PBEsol run on InGa4YN6 (space group P3m1, No. 156) finished: hole mass (harmonic mean over directions) = 0.599 m_e